Crystal	Symmetry	Case	Theory	Remark	Result
a-GaZnO (Ga:Zn = 2:1)	-	O atom (bonded to 2 Ga and 1 Zn; 2.58 Å from the defect) at an O vacancy holding two H (charge 0; as two H on metals; the missing O was bonded to 3 Ga; nearest metals Ga at 1.8 Å, Ga at 2.1 Å, Ga at 2.2 Å, Zn at 3.4 Å and Ga at 3.5 Å)	HSE06 on r2SCAN geometries	such values missed their lab check; a learned potential made the glass	quadrupole coupling C_Q of ¹⁷O 5.49 MHz
HfSiO4	I41/amd	Ti on Hf's site, charge -2, spin 1, about Cs symmetry, nucleus: Hf with 8 O at 2.06 to 2.36 Å, 3.51 Å from the atom with the most spin	PBEsol on HSE06 geometries	hardly checked against measurements for such a metal; the isotropic part lacks core polarization	isotropic ¹⁷⁷Hf hyperfine coupling a 6.05 MHz; axial ¹⁷⁷Hf hyperfine coupling b (A∥ = a + 2b) -0.17 MHz
reaction Mo(PhEt)2* → Mo(PhEt)* + PhEt* on Mo(321) precovered with 9.0 NH per nm²	-	1.67 nm² cell, PhEt: ethylbenzene	harmonic transition-state theory on r2SCAN+rVV10//rev-vdW-DF2	the same calculation in rev-vdW-DF2 missed its lab check on clean surfaces' barriers; the saddle has no imaginary mode on a rigid slab; the layer rearranges into a higher form than its reference, and a lower one may exist; the search may have missed a lower arrangement of the layer; getting through the layer probably has a higher barrier; may be too fast, as any rise to the separated fragments isn't counted	log10 of the forward rate constant in s⁻¹ (200 °C) 13.0; log10 of the forward rate constant in s⁻¹ (300 °C) 13.1; log10 of the forward rate constant in s⁻¹ (400 °C) 13.1; log10 of the reaction probability per collision from the gas (300 °C, if the layer doesn't block it) 0.0
amorphous In-Ga oxide (In:Ga = 2:1)	-	O atom (bonded to 1 In and 2 Ga; 3.83 Å from the defect) at interstitial H (charge -1; as a hydroxyl; nearest metals Ga at 2.4 Å, In at 2.5 Å, In at 2.6 Å, In at 2.6 Å and In at 2.9 Å)	DFT-r2SCAN	such values missed their lab check; a learned potential made the glass; it may ionize in a larger cell; metals trap two of the electrons, and in HSE06 such forms are almost never as stable as charge +1	quadrupole coupling C_Q of ¹⁷O 4.91 MHz; field-gradient asymmetry η 0.38
a C vacancy near the interface of SiO2 on 4H-SiC(1-100)	-	1.2 Å into the 4H-SiC from interface 2, at a site bonded to 4 Si	HISS	one site in one model; a metastable level in HSE06; the same calculation in HSE06 missed its lab check	transition level above valence band of 4H-SiC (+1/0) 1.73 eV; transition level above valence band of 4H-SiC (0/-1) 3.40 eV
gaseous Hf(OMe)4(SMe2)⁺	-	doublet, cation of: (dimethyl sulfide)tetramethoxohafnium	ωB97X-D3(BJ)	-	shortest Hf-O distance (center to ligand) 1.902 Å; longest Hf-O distance (center to ligand) 2.042 Å; Hf-S distance 3.833 Å; smallest O-Hf-O angle 102 degrees; largest O-Hf-O angle 115 degrees; smallest O-Hf-S angle 31 degrees
Si–Si bond rupture in aqueous medium with OH⁻ as the etching species (silicon represented by the cluster Si(SiH3)2(OH)–SiH3)	-	associative pathway, 2 additional explicit waters, etchant concentration 1 mol/L	r2SCAN-D4/SMD//B3LYP-D4	this method missed its lab check	Gibbs energy of the product complex relative to the separated reactants (25 °C) -98.0 kJ/mol
aqueous-phase hydrolysis of the Si-Ge linkage by water in the Si(OH)3-Ge(GeH3)3 cluster representing SiGe	-	microsolvated by 3 additional waters, in pure water, associative channel, not the lowest located	ωB97M-V/SMD//B3LYP-D4	this method missed its lab check; ωB97M-V's barriers for Ge and SiGe are far above those from measured etch rates	Gibbs energy barrier at 25 °C (largest rise from the reactants or any minimum reached first) 67.2 kJ/mol
α-cristobalite SiO2(101) with 4.9 single silanols per nm²	-	band of the O-H stretch of OH bonded to Hf (the 3rd highest in wavenumber of 3 such; one mode per cell) at the reacting site after the step O-Hf(NEtMe)(OH)2* + H2O → O-Hf(OH)3* + HNEtMe (earlier: Hf(NEtMe)4 binds at O-H and loses NEtMe as HNEtMe, then H2O replaces the grafted group's NEtMe with OH, releasing HNEtMe (twice)), 1.6 nm² cell	DFT-PBEsol	not checked against measurements; the product may have lower forms	infrared intensity (per cell, field normal to the surface) 26 km/mol
amorphous Ga-Zn oxide (Ga:Zn = 1:5)	-	O atom (of a hydroxyl; neighbours Zn at 2.04 Å (which has 4 O), Zn at 2.12 Å (5 O), Zn at 2.34 Å (4 O); H at 0.995 Å; 1.0 Å from the defect) at interstitial H (charge -1; as a hydroxyl; nearest metals Zn at 2.3 Å, Zn at 2.4 Å, Zn at 2.5 Å, Ga at 2.5 Å and Zn at 2.7 Å)	r2SCAN ΔSCF	a learned potential made the glass; metals trap two of the electrons, and in HSE06 such forms are almost never as stable as charge +1; includes a lasting rearrangement of the glass; without the cell's charged background, about 0.2 eV higher per unit of positive charge	core-level O 1s binding-energy shift (relative to its element's mean in the defect-free film) 0.55 eV
a-InZnO (In:Zn = 2:1)	-	In atom (with a share of the trapped electrons; neighbours O at 2.20, 2.20, 2.25 and 2.30 Å; nearest metal Zn at 2.60 Å; 1.84 Å from the defect) at an O vacancy (charge 0; the missing O was bonded to 1 In and 2 Zn; nearest metals Zn at 1.7 Å, In at 1.8 Å, Zn at 2.4 Å, In at 3.5 Å and In at 3.5 Å)	HSE06 on r2SCAN geometries	such values missed their lab check, which had only other elements; a learned potential made the glass; includes a lasting rearrangement of the glass	quadrupole coupling C_Q of ¹¹⁵In -259 MHz; field-gradient asymmetry η 0.76
N diffusion along the coincidence interface of Rh(111) with Si-terminated 3C-SiC(111)	-	matched at 4:3 surface cells, rotated by 30°, SiC strained by 0.7% and 0.7%	DFT-PBEsol	the same calculation in r2SCAN missed its lab check; an idealized interface	migration barrier of the interstitial N (along [-101]) 1.66 eV; migration barrier of the interstitial N (along [1-21]) 1.66 eV